Computed values

Q: What does PBE+D3(BJ) give for HgZnSeSO8 (space group Pm)?
A: The m_e* is 0.37 m_0.

Q: What does DFT-PBE give for rhombohedral ordered Na0.5Li0.5Ta0.5Nb0.5S3 (space group R3)?
A: The m_e* is 0.61 m_0.

Q: What does DFT-PBEsol give for monoclinic Al3P2As (space group Cm) (remark: doubtful)?
A: The m_e* is 0.32 m_0.

Task: estimate the SCAN result for NbSeSBr2 (space group Cm) (remark: doubtful).
Answer: m_e* 1.46 m_0

Task: estimate the DFT-r2SCAN result for orthorhombic ordered Al2Hf0.5Zr0.5O5 (space group Amm2).
Answer: m_e* 1.62 m_0

Task: estimate the DFT-PBE result for triclinic ordered Si0.5Ge1.5N2O (space group P1).
Answer: m_e* 0.37 m_0

Task: estimate the DFT-r2SCAN result for monoclinic MgZn4S2O3 (space group Cm).
Answer: m_e* 0.22 m_0

Q: What does LAK give for monoclinic ordered BiSBr0.25Cl0.75 (space group Pm)?
A: The m_e* is 0.60 m_0.

Task: estimate the AM05 result for triclinic NaLi3PbO4 (space group P-1).
Answer: m_e* 0.38 m_0

Q: What does rVV10 give for a 2D form of hexagonal BiTeI (bismuth tellurium iodide) (space group P6_3mc) (2 layers)?
A: The m_e* is 0.26 m_0.

Q: What does RPBE+D3 give for CdZn3O4 (space group Amm2)?
A: The m_e* is 0.13 m_0.

Q: What does DFT-PBEsol give for orthorhombic ordered Sc0.6In0.4N (space group Immm) (remark: doubtful)?
A: The m_e* is 0.46 m_0.

Q: What does r2SCAN+rVV10 give for a sheet of InOBr (space group Pmmn) (1 layer)?
A: The m_e* is 0.36 m_0.

Q: What does DFT-r2SCAN give for tetragonal Ba2TiPbO6 (space group P4mm)?
A: The m_e* is 0.43 m_0.

Q: What does r2SCAN+D3(BJ) give for monoclinic ordered Hf0.5Zr0.5Cl4 (space group P2) (remark: doubtful)?
A: The m_e* is 6.09 m_0.

Task: estimate the DFT-PBEsol result for Zn4Sn4SbP7 (space group P1).
Answer: m_e* 0.05 m_0

Task: estimate the DFT-PBE result for Cs3As2I9 (space group P-3m1).
Answer: m_e* 0.29 m_0

Q: What does PBE+D3(BJ) give for Mg2ZnSi3N6 (space group Cm)?
A: The m_e* is 0.27 m_0.

Task: estimate the AM05 result for triclinic In5GaAs2P4 (space group P1).
Answer: m_e* 0.04 m_0

Task: estimate the DFT-PBEsol result for Zr2IrAuSn2 (space group R3m).
Answer: m_e* 0.61 m_0

Task: estimate the LAK result for rhombohedral ScSbSe2Te (space group R3m).
Answer: m_e* 0.57 m_0

Task: estimate the DFT (LDA) result for 1T-hafnium(IV) sulfide (space group P-3m1).
Answer: m_e* 0.52 m_0

Task: estimate the DFT (LDA) result for cubic GaB3P4 (space group P-43m).
Answer: m_e* 0.24 m_0

Q: What does rSCAN give for BaSr2Cl6 (space group P-6)?
A: The m_e* is 0.58 m_0.

Q: What does DFT-PBEsol give for tetragonal ordered BaZr0.5Hf0.25Ti0.25O3 (space group I4mm)?
A: The m_e* is 0.62 m_0.

Task: estimate the DFT-PBEsol result for trigonal ordered Na0.5Li2.5Sb (space group P3m1).
Answer: m_e* 0.31 m_0

Q: What does WC give for rhombohedral ScGa3O6 (space group R3)?
A: The m_e* is 0.31 m_0.

Q: What does r2SCAN+D3(BJ)-ATM give for trigonal ordered Al0.5Ga0.5I3O9 (space group P3)?
A: The m_e* is 0.80 m_0.

Q: What does DFT-PBEsol give for monoclinic ordered InAl0.5Ga0.5O3 (space group Cm)?
A: The m_e* is 0.22 m_0.

Task: estimate the revPBE result for ZnHgIn4S8 (space group F-43m).
Answer: m_e* 0.08 m_0

Task: estimate the DFT-PBEsol result for perovskite potassium zinc trifluoride.
Answer: m_e* 0.44 m_0

Q: What does DFT-PBE give for orthorhombic Ba3ZrTiSnO9 (space group Amm2) (remark: doubtful)?
A: The m_e* is 1.91 m_0.